Calculated properties

Calculations on HfSi2Zr in Amm2 with TASK yield an electronic DOS in a window of about ±0.2 eV centered on the Fermi energy of 0.223 states/eV per atom and an average band velocity magnitude at EF of 5.443 10⁵ m/s.

With sX-LDA, we obtain for Hf2Ta3Rh in R-3m an electronic DOS in a window of about ±0.2 eV centered on the Fermi energy of 0.431 states/eV per atom.

With DFT-PBEsol, we obtain for Ba2GeAl in R3m an electronic DOS in a window of about ±0.2 eV centered on the Fermi energy of 0.889 states/eV per atom, an average band velocity magnitude at EF of 3.023 10⁵ m/s, a Hill-averaged shear modulus GH of 10.35 GPa, an aggregate Young's modulus Y (VRH) of 26.51 GPa, a C11 of 56.27 GPa and a C12 of 15.44 GPa.

Calculations on In3Te4 in R-3m (+1.5% uniaxial strain along [1-100], other dimensions held) with rev-vdW-DF2 yield an electronic DOS in a window of about ±0.2 eV centered on the Fermi energy of 0.227 states/eV per atom.